{"formula": "KCu4Se2", "sg": "R-3m", "case": "(10-14) surface", "xc": "r2SCAN meta-GGA", "surface energy γ [J m-2]": 0.25}
{"formula": "Zr2Zn2In", "sg": "P4/mbm", "case": "(111) surface", "xc": "r2SCAN meta-GGA", "remark": "perhaps lowered by a distortion", "surface energy γ [J m-2]": 1.68}
{"formula": "B1 gallium(III) nitride (311)", "xc": "r2SCAN meta-GGA", "surface energy γ [J m-2]": 1.36}
{"formula": "InAsSe (170)", "sg": "Cmcm, no. 63", "xc": "r2SCAN+rVV10", "surface energy γ [J m-2]": 0.11}
{"formula": "Nb4ZnSi (001)", "sg": "P4/mcc, no. 124", "xc": "r2SCAN meta-GGA", "surface energy γ [J m-2]": 2.52}
{"formula": "Mn3Fe3Ga2", "sg": "P-4m2", "case": "(001) surface", "xc": "r2SCAN meta-GGA", "surface energy γ [J m-2]": 1.77}
{"formula": "MgNiIn (013)", "sg": "Fddd, no. 70", "case": "NSP calculation", "xc": "r2SCAN meta-GGA", "surface energy γ [J m-2]": 1.06}
{"formula": "K2GeAs2", "sg": "Ibam", "case": "(010) surface", "xc": "r2SCAN meta-GGA", "surface energy γ [J m-2]": 0.20}